Calculated properties

Formula  Symmetry  System  Theory  Remark  Substitution energy E_sub [eV]
FePd6In  P4/mmm  Tl substituting for In, 1 in 4  DFT (r2SCAN)  -  1.02
MgGeO3 ilmenite  -  Sn substituting for Mg (Sn_Mg), 1-in-8 replacement  hybrid DFT (HSE06)  -  6.41
L12 Fe3Ge  -  Pb substituting for Ge (Pb_Ge), 1-in-8 replacement  r²SCAN+rVV10  -  2.11
Ti2Co3Ni  R-3m  Hf substituting for Ti, 1 in 8  rev-vdW-DF2  doubtful: it includes the strain energy of another functional's geometry  0.16